Computed values

Compound & Symmetry & Theory & Bare plasma frequency ω$_{pl}$ [eV] & Fermi velocity v$_{F}$ (rms) [×10⁵ m/s] & Resistivity–mean free path product (ρλ) [×10⁻¹⁶ Ω m²] & Lowest Drude plasma frequency [eV] & max. plasma freq. [eV] & ρλ product along the best axis [×10⁻¹⁶ Ω m²] \\
\hline
monoclinic AlPd$_{3}$Ti$_{2}$ & P2/m, No. 10 & r2SCAN & 3.75 & 4.10 & 15.7 & 2.23 & 4.77 & 11.3 \\
monoclinic Al$_{2}$La$_{2}$Zn & C2/m, No. 12 & r2SCAN & 2.14 & 2.97 & 34.6 & 1.86 & 2.36 & 28.0 \\
rhombohedral Ag$_{2}$Ba$_{3}$ & R-3, No. 148 & r2SCAN & 1.69 & 2.15 & 40.1 & 1.67 & 1.75 & 37.0 \\
Sr6Ga2Sn & Immm & r2SCAN & 1.78 & 2.75 & 54.7 & 0.84 & 2.62 & 37.9 \\
tetragonal AuBa$_{4}$O & I4$_{1}$/a, No. 88 & r2SCAN & 0.69 & 1.30 & 147 & 0.63 & 0.72 & 138 \\
orthorhombic LaMg$_{2}$Y$_{2}$ & Cmcm, No. 63 & r2SCAN & 1.85 & 2.05 & 32.6 & 0.97 & 2.43 & 19.6 \\
orthorhombic La$_{4}$N$_{2}$Sb & Cmcm, No. 63 & r2SCAN & 1.69 & 2.43 & 44.0 & 1.39 & 2.15 & 30.2 \\
monoclinic As$_{2}$Ba$_{6}$Pt & C2/m, No. 12 & r2SCAN+rVV10 & 1.03 & 2.71 & 131 & 0.72 & 1.25 & 84.1 \\
Ba8Mg2Ag & C2/m & r2SCAN & 1.03 & 1.60 & 80.3 & 0.99 & 1.06 & 76.0 \\
monoclinic Al$_{2}$Br$_{8}$Li & C2/m, No. 12 & r2SCAN+rVV10 & 1.36 & 2.77 & 81.0 & 0.09 & 2.34 & 27.4 \\
tetragonal Ni$_{14}$SiTa & P4/mmm, No. 123 & r2SCAN & 2.86 & 2.03 & 15.6 & 2.54 & 3.01 & 14.4 \\
orthorhombic Ba$_{4}$CuPtZn$_{2}$ & Amm2, No. 38 & r2SCAN+rVV10 & 1.98 & 2.64 & 37.9 & 1.37 & 2.33 & 29.1 \\